DFT results

[r²SCAN] monoclinic gallium oxide, fluorine–beryllium defect pair (F_O–Be_Ga), charge 0, on the Ga site with 4 O at 1.84 to 1.87 Å and the O site with 3 Ga at 1.84 to 1.94 Å, atom: F with 2 Ga at 2.02 Å, 1 Be at 2.31 Å and 1 O at 2.59 Å, part of the defect: ground-state Bader charge of F = -0.80 e
[r²SCAN on r²SCAN+rVV10 geometries] hydroxylated (0001) slab of wurtzite ZnO (bridging OH: 5.6 nm⁻²), F atom (bonded to Cl) of intact adsorbed ClF3, coverage 0.92 per nm² (remark: the slab has an unscreened polarization field; partly dissociated, with a bond stretched by over 18%; at best metastable, as a reacted form is lower; a bond of the surface opens; less sure, as electrons probably drifted into a level that the hole pulls down): Bader charge on core-ionised F, counting the hole's positive charge = 0.08 e, number of electrons gained by the adsorbate on core-hole formation from Bader analysis, which overestimates the charge transfer = 0.51
[r²SCAN] one additional F atom incorporated in an amorphous Ru37Ta37N26 matrix, in one cell, at the most stable site, with nearby atoms Ta 2.16, Ta 2.19, Ta 2.59 Å away (remark: a most stable site has a host atom moved to another place, and a lower one may have been missed; a learned potential made the glass): atoms-in-molecules (AIM) net charge on the F atom = -0.79 e, approximate volume change per added F atom = 7.1 Å3, maximum host-atom displacement (N atom) = 2.06 Å
[r²SCAN on r²SCAN+rVV10 geometries] Si(100)-(2×1), with one NH2 and one H on each dimer, and every NH2 on the same side of the row, F atom (bonded to Cl; accepting an H bond from N; one of 3 alike) of intact adsorbed ClF3, coverage 0.85 per nm² (remark: at best metastable, as a reacted form is lower; less sure, as electrons probably drifted into a level that the hole pulls down): Bader charge on core-ionised F, counting the hole's positive charge = 0.03 e, number of electrons gained by the adsorbate on core-hole formation from Bader analysis, which overestimates the charge transfer = 0.25
[r²SCAN on r²SCAN+rVV10 geometries] fluorinated monoclinic HfO2(-111), with 18.3 F per nm², surface F atom (bonded to 3 Hf; 3.6 Å below the adsorbate-free surface's top heavy atom; one of 2 alike) beside intact adsorbed NMe3, coverage 0.76 per nm² (remark: the surface is metastable, as it has a lower form; a bond of the surface opens): ground-state Bader charge of F = -0.78 e, Bader charge on core-ionised F, counting the hole's positive charge = -0.06 e, max–min spread in initial-state F 1s chemical shifts among like atoms = 0.28 eV